{"formula": "La2CuSb4", "sg": "P-4m2", "case": "121Sb nuclear gamma resonance (NGR) spectrum", "xc": "r2SCAN+rVV10", "mean IS (vs. InSb) [mm/s]": -0.17}
{"formula": "V2CoPt3", "sg": "Cmmm", "xc": "r2SCAN meta-GGA", "maximum spin moment within an atomic sphere [Bohr magnetons]": 1.87}
{"formula": "Au8Al2Si", "sg": "Immm", "xc": "r2SCAN meta-GGA", "N(EF) including spin-orbit coupling [per eV per atom]": 0.28}
{"formula": "LaMn3Ge2", "sg": "P63/mmc", "xc": "r2SCAN meta-GGA", "bulk modulus K [GPa]": 74}
{"formula": "Sr2PdGa7", "sg": "P-4m2", "xc": "r2SCAN meta-GGA", "⟨V_Bader⟩(Sr) [Å³]": 19.0, "⟨V_Bader⟩(Pd) [Å³]": 23.0, "⟨V_Bader⟩(Ga) [Å³]": 20.6}
{"formula": "BaScF5", "sg": "C2/c", "xc": "r2SCAN meta-GGA", "electron effective mass m* [m₀]": 15.00}
{"formula": "(C6H18N2)Cl2", "sg": "P-1", "xc": "HSE06 hybrid DFT", "calculated bandgap [eV]": 7.0}
{"formula": "C11H18N8O3", "sg": "Pmn21", "xc": "r2SCAN+rVV10 shifted to the HSE06 gap", "lowest photon energy with direct absorption coefficient α_dir ≥ 1 μm⁻¹ [eV]": 4.93, "calculated onset–gap separation (E_onset − E_gap) [eV]": 0.08, "lowest photon energy with direct absorption coefficient α_dir ≥ 10 μm⁻¹ [eV]": 5.91, "α_direct at λ = 589 nm [per μm]": 0.00, "photovoltaic efficiency limit of a 0.5 μm film from direct optical transitions [%]": 0.0}